First-principles data

## rutile TiO2 with 1 Al for Ti and 1 Ta for Ti in 8 formula units, lowest arrangement found, (001) film at +2% biaxial strain, space group Cm, the ideal rutile cell's axes a ≤ b, single domain at 0 K and fixed strain
LDA results
remark: the same calculation in r2SCAN+rVV10 missed its lab check; the cell is polar, so this may be a frozen ferroelectric's response; r2SCAN+rVV10 missed a lab check of how strain shifts anatase's soft mode; undoped rutile TiO2 comes out much too soft
polarization induced by 1 MV/cm (normal to the film, in the softer sense): 8.75 μC/cm²
energy density stored at 1 MV/cm (normal to the film, in the softer sense): 4.35 J/cm³

## rock-salt MgO supercell with 2 of its 16 Mg atoms replaced by Be, one quasi-random cell, (001) film at -2% biaxial strain, space group P1, pseudocubic axes a ≤ b, single domain at 0 K and fixed strain
GGA-PBEsol results
remark: not checked against measurements; r2SCAN+rVV10 missed a lab check of how strain shifts anatase's soft mode; r2SCAN+rVV10 misses the rise in permittivity seen in real (Be,Mg)O films
polarization induced by 1 MV/cm (normal to the film, in the softer sense): 0.99 μC/cm²
energy density stored at 1 MV/cm (normal to the film, in the softer sense): 0.50 J/cm³

## rutile TiO₂ with 2 Al_Ti and 1 V_O per 16-f.u. cell, lowest arrangement found, (110) film at 0% biaxial strain, space group Fmm2, the ideal rutile cell's axes a ≤ b, single domain at 0 K and fixed strain
r2SCAN+rVV10 with PBEsol's Born charges and ε∞ results
remark: this method missed its lab check; functionals disagree on whether it's polar; for one orientation of the dopants; the cell is polar, so this may be a frozen ferroelectric's response; r2SCAN+rVV10 missed a lab check of how strain shifts anatase's soft mode; undoped rutile TiO2 comes out much too soft
polarization induced by 1 MV/cm (normal to the film, in the softer sense): 10.03 μC/cm²
energy density stored at 1 MV/cm (normal to the film, in the softer sense): 4.44 J/cm³

## SrTiO₃ perovskite, (111) film at +2% biaxial strain, space group P1, pseudocubic axes a ≤ b ≤ c, single domain at 0 K and fixed strain
LDA results
remark: the same calculation in r2SCAN+rVV10 missed its lab check; functionals give different space groups; seems to include a switch that may be irreversible; the cell is polar, so this may be a frozen ferroelectric's response; r2SCAN+rVV10 missed a lab check of how strain shifts anatase's soft mode; omits the quantum motion that keeps real SrTiO3 non-polar
polarization induced by 1 MV/cm (normal to the film, in the softer sense): 34.09 μC/cm²
energy density stored at 1 MV/cm (normal to the film, in the softer sense): 7.00 J/cm³

## rutile TiO₂ with 2 Al_Ti and 1 V_O per 8-f.u. cell, lowest arrangement found, (101) film at -1% biaxial strain, space group P1, the ideal rutile cell's axes, single domain at 0 K and fixed strain
r2SCAN+rVV10 with PBEsol's Born charges and ε∞ results
remark: this method missed its lab check; r2SCAN+rVV10 missed a lab check of how strain shifts anatase's soft mode; undoped rutile TiO2 comes out much too soft
polarization induced by 1 MV/cm (normal to the film, in the softer sense): 5.09 μC/cm²
energy density stored at 1 MV/cm (normal to the film, in the softer sense): 2.53 J/cm³

## rutile TiO2 with 2 Al for Ti and 1 O vacancy in 8 formula units, lowest arrangement found, (101) film strained 50% of the way to the lattice of IrO2, space group P1, the ideal rutile cell's axes, single domain at 0 K and fixed strain
r2SCAN+rVV10 with PBEsol's Born charges and ε∞ results
remark: this method missed its lab check; r2SCAN+rVV10 missed a lab check of how strain shifts anatase's soft mode; undoped rutile TiO2 comes out much too soft
polarization induced by 1 MV/cm (normal to the film, in the softer sense): 5.22 μC/cm²
energy density stored at 1 MV/cm (normal to the film, in the softer sense): 2.60 J/cm³

## rutile phase of TiO₂, (101) film at +2% biaxial strain, space group P1, the ideal rutile cell's axes, single domain at 0 K and fixed strain
r2SCAN+rVV10 with PBEsol's Born charges and ε∞ results
remark: this method missed its lab check; its symmetry isn't settled; r2SCAN+rVV10 missed a lab check of how strain shifts anatase's soft mode; undoped rutile TiO2 comes out much too soft
polarization induced by 1 MV/cm (normal to the film, in the softer sense): 30.34 μC/cm²
energy density stored at 1 MV/cm (normal to the film, in the softer sense): 15.82 J/cm³

## (Al + F)-doped rutile TiO₂ (8-f.u. cell, 1 Ti replaced with Al, 1 O replaced with F), lowest arrangement found, (001) film at +2% biaxial strain, space group Cm, the ideal rutile cell's axes a ≤ b, single domain at 0 K and fixed strain
LDA results
remark: the same calculation in r2SCAN+rVV10 missed its lab check; the cell is polar, so this may be a frozen ferroelectric's response; r2SCAN+rVV10 missed a lab check of how strain shifts anatase's soft mode; undoped rutile TiO2 comes out much too soft
polarization induced by 1 MV/cm (normal to the film, in the softer sense): 12.26 μC/cm²
energy density stored at 1 MV/cm (normal to the film, in the softer sense): 5.77 J/cm³

## Zr-substituted anatase TiO₂ (1 Zr on Ti sites per 8 formula units), (101) film at 0% biaxial strain, space group P-42m, the ideal anatase cell's axes, single domain at 0 K and fixed strain
GGA-PBEsol results
remark: the same calculation in r2SCAN+rVV10 missed its lab check; r2SCAN+rVV10 missed a lab check of how strain shifts anatase's soft mode
polarization induced by 1 MV/cm (normal to the film, in the softer sense): 6.63 μC/cm²
energy density stored at 1 MV/cm (normal to the film, in the softer sense): 3.11 J/cm³

## BaTiO₃ perovskite, (001) film at -1% biaxial strain, space group Cm, pseudocubic axes a ≤ b, single domain at 0 K and fixed strain
GGA-PBEsol results
remark: the same calculation in r2SCAN+rVV10 missed its lab check; functionals give different space groups; the cell is polar, so this may be a frozen ferroelectric's response; r2SCAN+rVV10 missed a lab check of how strain shifts anatase's soft mode
polarization induced by 1 MV/cm (normal to the film, in the softer sense): 2.92 μC/cm²
energy density stored at 1 MV/cm (normal to the film, in the softer sense): 1.50 J/cm³

## rutile TiO₂ with 2 Al_Ti and 1 V_O per 16-f.u. cell, lowest arrangement found, (101) film clamped to the lattice of IrO2, space group Cm, the ideal rutile cell's axes, single domain at 0 K and fixed strain
r2SCAN+rVV10 with PBEsol's Born charges and ε∞ results
remark: this method missed its lab check; the rutile cell can't hold a distortion that may lower it; functionals give different space groups; for one orientation of the dopants; the cell is polar, so this may be a frozen ferroelectric's response; r2SCAN+rVV10 missed a lab check of how strain shifts anatase's soft mode; undoped rutile TiO2 comes out much too soft
polarization induced by 1 MV/cm (normal to the film, in the softer sense): 16.25 μC/cm²
energy density stored at 1 MV/cm (normal to the film, in the softer sense): 6.14 J/cm³

## rutile TiO₂ with 1 Mg_Ti and 1 V_O per 8-f.u. cell, lowest arrangement found, (110) film clamped to the lattice of RuO2, space group P1, the ideal rutile cell's axes a ≤ b, single domain at 0 K and fixed strain
GGA-PBEsol results
remark: the same calculation in r2SCAN+rVV10 missed its lab check; for one orientation of the dopants; the cell is polar, so this may be a frozen ferroelectric's response; r2SCAN+rVV10 missed a lab check of how strain shifts anatase's soft mode; undoped rutile TiO2 comes out much too soft
polarization induced by 1 MV/cm (normal to the film, in the softer sense): 11.44 μC/cm²
energy density stored at 1 MV/cm (normal to the film, in the softer sense): 6.12 J/cm³

## rutile TiO2 with 2 La for Ti and 1 O vacancy in 8 formula units, lowest arrangement found, (001) film at 0% biaxial strain, space group P1, the ideal rutile cell's axes a ≤ b, single domain at 0 K and fixed strain
r2SCAN+rVV10 with PBEsol's Born charges and ε∞ results
remark: this method missed its lab check; the rutile cell is partly reconstructed; r2SCAN+rVV10 missed a lab check of how strain shifts anatase's soft mode; undoped rutile TiO2 comes out much too soft
polarization induced by 1 MV/cm (normal to the film, in the softer sense): 2.13 μC/cm²
energy density stored at 1 MV/cm (normal to the film, in the softer sense): 1.07 J/cm³

## rutile TiO₂ with 2 Al_Ti and 1 V_O per 8-f.u. cell, lowest arrangement found, (110) film strained 50% of the way to the lattice of RuO2, space group Cm, the ideal rutile cell's axes a ≤ b, single domain at 0 K and fixed strain
GGA-PBEsol results
remark: the same calculation in r2SCAN+rVV10 missed its lab check; the cell is polar, so this may be a frozen ferroelectric's response; r2SCAN+rVV10 missed a lab check of how strain shifts anatase's soft mode; undoped rutile TiO2 comes out much too soft
polarization induced by 1 MV/cm (normal to the film, in the softer sense): 2.69 μC/cm²
energy density stored at 1 MV/cm (normal to the film, in the softer sense): 1.37 J/cm³

## perovskite NaTaO3, (001) film at -3% biaxial strain, space group Pna21, pseudocubic axes a ≤ b, single domain at 0 K and fixed strain
LDA results
remark: the same calculation in r2SCAN+rVV10 missed its lab check; seems to include a switch that may be irreversible; the cell is polar, so this may be a frozen ferroelectric's response; r2SCAN+rVV10 missed a lab check of how strain shifts anatase's soft mode; the soft mode is very sensitive to the pseudopotentials
polarization induced by 1 MV/cm (normal to the film, in the softer sense): 35.16 μC/cm²
energy density stored at 1 MV/cm (normal to the film, in the softer sense): 3.83 J/cm³

## SrTiO₃ perovskite, (111) film clamped to the lattice of SrNbO3, space group Cc, pseudocubic axes a ≤ b ≤ c, single domain at 0 K and fixed strain
r2SCAN+rVV10 with PBEsol's Born charges and ε∞ results
remark: this method missed its lab check; the cell is polar, so this may be a frozen ferroelectric's response; r2SCAN+rVV10 missed a lab check of how strain shifts anatase's soft mode; omits the quantum motion that keeps real SrTiO3 non-polar
polarization induced by 1 MV/cm (normal to the film, in the softer sense): 5.57 μC/cm²
energy density stored at 1 MV/cm (normal to the film, in the softer sense): 2.86 J/cm³

## BaTiO₃ perovskite, (001) film clamped to the lattice of SrRuO3, space group P4mm, pseudocubic axes a ≤ b, single domain at 0 K and fixed strain
LDA results
remark: the same calculation in r2SCAN+rVV10 missed its lab check; the cell is polar, so this may be a frozen ferroelectric's response; r2SCAN+rVV10 missed a lab check of how strain shifts anatase's soft mode
polarization induced by 1 MV/cm (normal to the film, in the softer sense): 2.30 μC/cm²
energy density stored at 1 MV/cm (normal to the film, in the softer sense): 1.16 J/cm³

## SrTiO₃ perovskite, (111) film clamped to the lattice of SrIrO3, space group Cc, pseudocubic axes a ≤ b ≤ c, single domain at 0 K and fixed strain
r2SCAN+rVV10 with PBEsol's Born charges and ε∞ results
remark: this method missed its lab check; functionals disagree on how polar it is; seems to include a switch that may be irreversible; the cell is polar, so this may be a frozen ferroelectric's response; r2SCAN+rVV10 missed a lab check of how strain shifts anatase's soft mode; omits the quantum motion that keeps real SrTiO3 non-polar
polarization induced by 1 MV/cm (normal to the film, in the softer sense): 35.11 μC/cm²
energy density stored at 1 MV/cm (normal to the film, in the softer sense): 6.85 J/cm³

## rutile phase of TiO₂, (101) film strained 25% of the way to the lattice of SnO2, space group P1, the ideal rutile cell's axes, single domain at 0 K and fixed strain
GGA-PBEsol results
remark: the same calculation in r2SCAN+rVV10 missed its lab check; its symmetry isn't settled; r2SCAN+rVV10 missed a lab check of how strain shifts anatase's soft mode; undoped rutile TiO2 comes out much too soft
polarization induced by 1 MV/cm (normal to the film, in the softer sense): 36.10 μC/cm²
energy density stored at 1 MV/cm (normal to the film, in the softer sense): 12.07 J/cm³

## BaTiO₃ perovskite, (001) film clamped to the lattice of SrVO3, space group P4mm, pseudocubic axes a ≤ b, single domain at 0 K and fixed strain
r2SCAN+rVV10 with PBEsol's Born charges and ε∞ results
remark: this method missed its lab check; the cell is polar, so this may be a frozen ferroelectric's response; r2SCAN+rVV10 missed a lab check of how strain shifts anatase's soft mode
polarization induced by 1 MV/cm (normal to the film, in the softer sense): 1.37 μC/cm²
energy density stored at 1 MV/cm (normal to the film, in the softer sense): 0.70 J/cm³

## 8-formula-unit SrTiO₃ perovskite supercell with 4 Ca substituted for Sr, one quasi-random cell, (001) film at -1% biaxial strain, space group Pm, pseudocubic axes a ≤ b, single domain at 0 K and fixed strain
r2SCAN+rVV10 with PBEsol's Born charges and ε∞ results
remark: this method missed its lab check; the perovskite cell's tilts and polarity may come from its cation order; for one orientation of the dopants; seems to include a switch that may be irreversible; the cell is polar, so this may be a frozen ferroelectric's response; r2SCAN+rVV10 missed a lab check of how strain shifts anatase's soft mode; omits the quantum motion that keeps real SrTiO3 non-polar
polarization induced by 1 MV/cm (normal to the film, in the softer sense): 53.73 μC/cm²
energy density stored at 1 MV/cm (normal to the film, in the softer sense): 2.51 J/cm³

## rutile TiO₂ with 1 Ti replaced by Al and 1 interstitial hydrogen in a supercell of 8 formula units, lowest arrangement found, (001) film at +2% biaxial strain, space group P1, the ideal rutile cell's axes a ≤ b, single domain at 0 K and fixed strain
LDA results
remark: the same calculation in r2SCAN+rVV10 missed its lab check; r2SCAN+rVV10 missed a lab check of how strain shifts anatase's soft mode; undoped rutile TiO2 comes out much too soft
polarization induced by 1 MV/cm (normal to the film, in the softer sense): 12.29 μC/cm²
energy density stored at 1 MV/cm (normal to the film, in the softer sense): 5.79 J/cm³

## perovskite SrTiO3 with 1 Ba for Sr in 4 formula units, (001) film at -2% biaxial strain, space group Cmm2, pseudocubic axes a ≤ b, single domain at 0 K and fixed strain
r2SCAN+rVV10 with PBEsol's Born charges and ε∞ results
remark: this method missed its lab check; for one orientation of the dopants; the cell is polar, so this may be a frozen ferroelectric's response; its symmetry isn't settled; r2SCAN+rVV10 missed a lab check of how strain shifts anatase's soft mode; omits the quantum motion that keeps real SrTiO3 non-polar
polarization induced by 1 MV/cm (normal to the film, in the softer sense): 4.37 μC/cm²
energy density stored at 1 MV/cm (normal to the film, in the softer sense): 2.20 J/cm³

## rutile TiO₂ supercell (8 formula units) with 1 Ge substituting for Ti, (001) film at +2% biaxial strain, space group P1, the ideal rutile cell's axes a ≤ b, single domain at 0 K and fixed strain
GGA-PBEsol results
remark: the same calculation in r2SCAN+rVV10 missed its lab check; functionals disagree on whether it's polar; the cell is polar, so this may be a frozen ferroelectric's response; r2SCAN+rVV10 missed a lab check of how strain shifts anatase's soft mode; undoped rutile TiO2 comes out much too soft
polarization induced by 1 MV/cm (normal to the film, in the softer sense): 17.27 μC/cm²
energy density stored at 1 MV/cm (normal to the film, in the softer sense): 7.57 J/cm³

## perovskite SrTiO3 with 1 La for Sr and 1 Al for Ti in 4 formula units, lowest arrangement found, (001) film at -1% biaxial strain, space group P2, pseudocubic axes a ≤ b, single domain at 0 K and fixed strain
LDA results
remark: the same calculation in r2SCAN+rVV10 missed its lab check; for one orientation of the dopants; r2SCAN+rVV10 missed a lab check of how strain shifts anatase's soft mode; omits the quantum motion that keeps real SrTiO3 non-polar
polarization induced by 1 MV/cm (normal to the film, in the softer sense): 5.02 μC/cm²
energy density stored at 1 MV/cm (normal to the film, in the softer sense): 2.48 J/cm³

## rutile TiO₂ supercell (8 formula units) with 1 Si substituting for Ti, (101) film clamped to the lattice of MoO2, space group P1, the ideal rutile cell's axes, single domain at 0 K and fixed strain
GGA-PBEsol results
remark: the same calculation in r2SCAN+rVV10 missed its lab check; the cell is polar, so this may be a frozen ferroelectric's response; r2SCAN+rVV10 missed a lab check of how strain shifts anatase's soft mode; undoped rutile TiO2 comes out much too soft
polarization induced by 1 MV/cm (normal to the film, in the softer sense): 5.30 μC/cm²
energy density stored at 1 MV/cm (normal to the film, in the softer sense): 2.64 J/cm³

## (La, Al) co-substituted perovskite SrTiO₃ (1 La on Sr sites and 1 Al on Ti sites per 4 formula units), lowest arrangement found, (001) film clamped to the lattice of SrVO3, space group P2, pseudocubic axes a ≤ b, single domain at 0 K and fixed strain
LDA results
remark: the same calculation in r2SCAN+rVV10 missed its lab check; for one orientation of the dopants; r2SCAN+rVV10 missed a lab check of how strain shifts anatase's soft mode; omits the quantum motion that keeps real SrTiO3 non-polar
polarization induced by 1 MV/cm (normal to the film, in the softer sense): 5.22 μC/cm²
energy density stored at 1 MV/cm (normal to the film, in the softer sense): 2.58 J/cm³

## (La, Al) co-substituted perovskite SrTiO₃ (1 La on Sr sites and 1 Al on Ti sites per 4 formula units), lowest arrangement found, (111) film clamped to the lattice of SrRuO3, space group P1, pseudocubic axes a ≤ b ≤ c, single domain at 0 K and fixed strain
r2SCAN+rVV10 with PBEsol's Born charges and ε∞ results
remark: this method missed its lab check; functionals disagree on how polar it is; for one orientation of the dopants; the cell is polar, so this may be a frozen ferroelectric's response; r2SCAN+rVV10 missed a lab check of how strain shifts anatase's soft mode; omits the quantum motion that keeps real SrTiO3 non-polar
polarization induced by 1 MV/cm (normal to the film, in the softer sense): 12.18 μC/cm²
energy density stored at 1 MV/cm (normal to the film, in the softer sense): 4.81 J/cm³

## rutile TiO₂ with 2 Ga_Ti and 1 V_O per 8-f.u. cell, lowest arrangement found, (110) film clamped to the lattice of MoO2, space group P1, the ideal rutile cell's axes a ≤ b, single domain at 0 K and fixed strain
GGA-PBEsol results
remark: the same calculation in r2SCAN+rVV10 missed its lab check; for one orientation of the dopants; the cell is polar, so this may be a frozen ferroelectric's response; r2SCAN+rVV10 missed a lab check of how strain shifts anatase's soft mode; undoped rutile TiO2 comes out much too soft
polarization induced by 1 MV/cm (normal to the film, in the softer sense): 3.18 μC/cm²
energy density stored at 1 MV/cm (normal to the film, in the softer sense): 1.60 J/cm³

## 4-formula-unit SrTiO₃ perovskite supercell with 3 Ba substituted for Sr, lowest arrangement found, (110) film at -2% biaxial strain, space group Pmm2, pseudocubic axes a ≤ b, single domain at 0 K and fixed strain
r2SCAN+rVV10 with PBEsol's Born charges and ε∞ results
remark: this method missed its lab check; for one orientation of the dopants; the cell is polar, so this may be a frozen ferroelectric's response; r2SCAN+rVV10 missed a lab check of how strain shifts anatase's soft mode; omits the quantum motion that keeps real SrTiO3 non-polar
polarization induced by 1 MV/cm (normal to the film, in the softer sense): 4.77 μC/cm²
energy density stored at 1 MV/cm (normal to the film, in the softer sense): 2.53 J/cm³

## rutile TiO₂ with 2 Al_Ti and 1 V_O per 16-f.u. cell, lowest arrangement found, (110) film clamped to the lattice of RuO2, space group Cm, the ideal rutile cell's axes a ≤ b, single domain at 0 K and fixed strain
r2SCAN+rVV10 with PBEsol's Born charges and ε∞ results
remark: this method missed its lab check; the rutile cell can't hold a distortion that may lower it; for one orientation of the dopants; the cell is polar, so this may be a frozen ferroelectric's response; r2SCAN+rVV10 missed a lab check of how strain shifts anatase's soft mode; undoped rutile TiO2 comes out much too soft
polarization induced by 1 MV/cm (normal to the film, in the softer sense): 5.70 μC/cm²
energy density stored at 1 MV/cm (normal to the film, in the softer sense): 2.88 J/cm³

## perovskite SrTiO3 with 4 Ba for Sr in 8 formula units, one quasi-random cell, (001) film clamped to the lattice of SrRuO3, space group P42mc, pseudocubic axes a ≤ b, single domain at 0 K and fixed strain
LDA results
remark: the same calculation in r2SCAN+rVV10 missed its lab check; for one orientation of the dopants; the cell is polar, so this may be a frozen ferroelectric's response; r2SCAN+rVV10 missed a lab check of how strain shifts anatase's soft mode; omits the quantum motion that keeps real SrTiO3 non-polar
polarization induced by 1 MV/cm (normal to the film, in the softer sense): 6.53 μC/cm²
energy density stored at 1 MV/cm (normal to the film, in the softer sense): 3.61 J/cm³